Computed values

Crystal	Symmetry	System	Method	Remark	Result
amorphous oxide with a metal composition of In:Ga:Zn = 2:3:1	-	O atom (bonded to 1 In and 2 Ga; 3.39 Å from the defect) at an O vacancy (charge 0; the missing O was bonded to 2 In, 1 Ga and 1 Zn; nearest metals In at 1.9 Å, Ga at 2.2 Å, Zn at 2.4 Å, In at 2.8 Å and Ga at 3.5 Å)	DFT (r2SCAN)	not checked against measurements; a learned potential made the glass; with the core hole its sign may differ	initial-state oxygen 1s core-electron binding energy minus its mean value in the film without defects 0.26 eV; defect-induced initial-state shift in the O 1s binding energy of the same atom -0.01 eV
interstitial H near the interface of amorphous Al2O3 on ZnO(11-20)	-	2.7 Å into the amorphous Al2O3 from interface 1, bonded to 1 O at charge +1, bonded to 2 Al at charge -1	HISS	one site in one model; shallow levels aren't counted	sole stable charge state within the ZnO band gap 1 e
4H-SiC	-	Be-O pair (Be_Si–O_i), 4H polytype, charge -2, on the Si site with 4 C at 1.89 to 1.90 Å, atom: C with 1 O at 1.43 Å and 3 Si at 1.82 to 1.86 Å, 1.4 Å from the defect	HSE06 ΔSCF on r2SCAN geometries	such values missed their lab check	C 1s core-level shift relative to the same site in the perfect crystal -0.37 eV; C 1s core-level binding energy shift relative to the average over C sites in the perfect crystal -0.39 eV
gallium phosphide (GaP)	F-43m, #216	As_Ga at the P-core Lomer edge dislocation, Burgers vector 1/2⟨110⟩, line along ⟨110⟩, glide plane (001), core structure: 5/7 ring, one defect per 15.4 Å of line	HSE06 on r2SCAN geometries	not checked against measurements; the crystal between the cell's cores is strongly sheared	Fermi level above the bulk VBM at which the defect in the bulk changes between charge states 0 and -1 2.19 eV
C on O's site with added H near the interface of amorphous Al2O3 on β-Ga2O3(-201)	-	0.8 Å into the β-Ga2O3 from interface 1	HISS	one site in one model; a metastable level in HSE06; the passivant doesn't stay bonded at the defect; includes a wider rearrangement of the stack; an unsure charge correction; the same calculation in HSE06 missed its lab check	defect transition energy (+5/+4) measured upward from the top of the β-Ga2O3 valence band 4.35 eV
oxygen vacancy near the GeO2/Ge(001) interface	-	within a-GeO2, 2.7 Å beyond interface 1, first shell of 2 Ge	HISS	one site in one model; a metastable level in HSE06; includes a wider rearrangement of the stack; the carrier is trapped on other atoms nearby; its rebonding leaves an atom further out short of a bond; not converged with the cell's size; a charge may be bound only by the small cell; the same calculation in HSE06 missed its lab check	ε(-1/-2) − E_VBM, Ge 0.51 eV
cubic Y2O3	Ia-3, #206	O-O pair (O_i–O_i), charge +1, spin 1/2, about C1 symmetry, nucleus: Y with 6 O at 2.16 to 2.32 Å, 2.3 Å from the atom with the most spin	PBEsol on HSE06 geometries	the isotropic part lacks core polarization	⁸⁹Y isotropic hyperfine coupling constant 2.64 MHz; A_dip(⁸⁹Y) (A∥ = A_iso + 2A_dip) -0.23 MHz
CH3N(CH3)CH2CH2NCH3 adsorbate on NiAl(100), Al-terminated	-	-	optB88-vdW//rev-vdW-DF2	the same calculation in rev-vdW-DF2 missed its lab check	ΔEf (vs. CH4(g), NH3(g), H2(g)) 2.55 eV
gaseous TiF4(CO)	-	name: carbonyltetrafluorotitanium	G0W0@ωB97X-D3(BJ)//ωB97X-D3(BJ)	not checked against measurements	electron binding energy of occupied level 1, numbered downward from the highest with degenerate levels taken together 14.5 eV; electron binding energy of occupied level 2, numbered downward from the highest with degenerate levels taken together 15.2 eV; electron binding energy of occupied level 3, numbered downward from the highest with degenerate levels taken together 15.7 eV; electron binding energy of occupied level 4, numbered downward from the highest with degenerate levels taken together 16.1 eV; electron binding energy of occupied level 5, numbered downward from the highest with degenerate levels taken together 16.6 eV; electron binding energy of occupied level 6, numbered downward from the highest with degenerate levels taken together 16.9 eV
initially bare wurtzite ZnO(10-10), after adsorbing 6.0 H per nm²	-	1.34 nm² cell	rev-vdW-DF2//r2SCAN+rVV10	-	vacuum potential energy step change from the unmodified surface, relative to the deep-slab potential 0.31 eV
Mo(N(CH3)2)4 adsorbed on Mo(321) precovered with 10.8 NH per nm²	-	in-plane cell area 1.67 nm²	RPBE//rev-vdW-DF2	the same calculation in rev-vdW-DF2 missed its lab check on clean surfaces; an adsorbed state may be short-lived; it binds differently on the clean surface	coverage-induced change in adsorption energy from the clean surface (positive if weaker) 1.32 eV
cubic In2O3	-	Hf-vacancy pair (Hf_In–V_O), 6-fold O-coordinated In site, mean distance 2.19 Å, total magnetic moment 1 μB for q = +2 and 0 μB for q = +1	hybrid DFT (HSE06)	the pair isn't bound at some charges	mass-weighted displacement ΔQ between charge states +2 and +1 3.90 amu^½ Å; largest shift in atomic position between the relaxed +2 and +1 charge states 0.23 Å
bare α-Al2O3(0001)	-	band of the rock of CH3 bonded to N (the 2nd highest in wavenumber of 4 such; one mode per cell) at the reacting site after the step SiMe2(NMe2)2 → SiMe2(NMe2)* + NMe2*, 1.4 nm² cell	r2SCAN+rVV10	other bonds also changed, which the equation doesn't show; the product may have lower forms	contrib. of named motion to band 75 %
titanium silicide (TiSi2)	Fddd, #70	interstitial I, ground-state site, kick-out geometry with I on the Si site, I neighbors: 5 Ti and 10 Si, matrix Si shifted off-lattice, I source gas: I2	PBEsol on rescaled r2SCAN geometries	not checked against measurements; the small cell strains the interstitial, raising its energy	E_sol (no ZPE) 4.46 eV; ZPE-corrected solution energy (ZPE from r2SCAN) 4.49 eV
F2 adsorbed on Si(111) with monolayer CH3 termination of the top Si atoms	-	coverage 0.87 per nm², reacted: split into CH3F (with CH3 from the surface, unbound) and F (on Si), 1 F-F bond opened	r2SCAN+rVV10	-	change in nonlocal dispersion energy on adsorption -0.01 eV
Si–C scission (cluster: Si(OH)3-CH3, model for: low-k OSG, etchant: aq. HF2⁻)	-	explicit solvation by 6 further H2O, 1 mol dm⁻³ etchant, by an associative mechanism	r2SCAN-D4/SMD//B3LYP-D4	this method missed its lab check	Gibbs energy change ΔG for forming the prereaction complex from the separated reactants at 25 °C 2.3 kJ mol⁻¹; relative Gibbs energy of TS1 (Si-F formation, 25 °C, separated reactants taken as zero) 64.7 kJ mol⁻¹; ΔG of the adduct intermediate with respect to the separate reactants at 25 °C 43.9 kJ mol⁻¹; free energy of the second transition state (Si–C bond breaking and hydrogen transfer) relative to the isolated reactants at 25 °C 139.0 kJ mol⁻¹; Gibbs free energy change from the separated reactants to the product complex at 25 °C -97.1 kJ mol⁻¹
the reaction Si2H6* → SiH3SiH2* + H* on Si-terminated NiSi2(111) precovered with 5.2 CH2CHCH2 per nm²	-	1.15 nm² cell	harmonic transition-state theory on r2SCAN+rVV10//rev-vdW-DF2	the same calculation in rev-vdW-DF2 missed its lab check on clean surfaces' barriers; the layer has a lower arrangement that the search missed; the surface itself rearranges; counts from the reactant's rearranged layer; the search may have missed a lower arrangement of the layer	log10 of the reactive uptake coefficient at 300 °C, excluding site blocking by the layer -12.1
rutile SnO2	-	Au substituting for Sn, most stable geometry for each charge state	DD-r2SCAN	the supercell may bias an open shell's anisotropy; not checked against measurements	algebraically smallest eigenvalue of Pij, the elastic dipole tensor, in the 0 charge state (positive if the crystal expands) -4.4 eV; middle principal value of the elastic dipole tensor Pij at q = 0 (positive = expands the crystal) -1.3 eV; P1 in the 0 charge state (elastic dipole principal values ordered P1 ≥ P2 ≥ P3, positive for dilatation of the crystal) 6.3 eV
diffusion of the pair of substitutional As and a vacancy on Si sites along the (112)[1-10] symmetric tilt grain boundary in C11b WSi2	-	-	RPBE	not checked against measurements	migration activation energy Ea,m parallel to [1-10] 1.89 eV; migration activation energy Ea,m parallel to [11-1] 2.61 eV; migration barrier along the easiest direction, referenced to bulk 0.97 eV; migration barrier in the easiest direction minus the bulk's, plus the segregation energy -0.73 eV
attack of aqueous OH⁻, accompanied by N(CH3)4⁺, that breaks the Ge–Ge bond of the Ge cluster model GeH(GeH3)2-GeH3	-	explicit solvation by 3 extra waters, 1 molar etchant in preassociated form, direct channel, not via an adduct	r2SCAN-D4/SMD//B3LYP-D4	this method missed its lab check; no saddle was found, so a constrained structure stands in for it	relative Gibbs free energy of TS1 (Ge-O bond making, Ge-Ge bond breaking, 25 °C, separated reactants = 0) 96.0 kJ mol⁻¹
layered hexagonal (held flat) ZnO with Mn on 4.17% of the cation sites	-	stress-free, one quasi-random Zn46Mn2O48 cell	DFT (PBEsol)	not checked against measurements; a structure has almost no gap, so the k-mesh may be too coarse	energy referenced to the wurtzite polymorph 115.8 meV per formula unit
sinoite (Si2N2O)	-	Bi substituting for Si, charge -2, spin 1/2, about C1 symmetry, nucleus: Bi with 1 O at 2.08 Å and 1 N at 2.24 Å, part of the defect and with the most spin	PBEsol on HSE06 geometries	this charge is never the stable one	Voronoi spin population of the atom 0.506 electrons
reaction Zr(cyclo[C(CH2)CHCHCHCH])(CH3O)(MeCp)(CH3)* → Zr(CH3O)(MeCp)(CH3)* + cyclo[C(CH2)CHCHCHCH]* on Al-terminated D023-ZrAl3(110)	-	-	r2SCAN+rVV10//rev-vdW-DF2	this method puts whole depositions too far uphill	ΔE_rxn (species adsorbed separately) -0.41 eV
Ge4Se3S	P-1, #2	N substituting for Se, chemically ordered alloy, 2i site, 3 Ge neighbors, mean bond length 2.56 Å	DD-RSH-CAM	may be too deep; a lower state may be missing; this method missed its lab check	ε(0/-) − Ev 0.16 eV; Ec − ε(0/-) 1.26 eV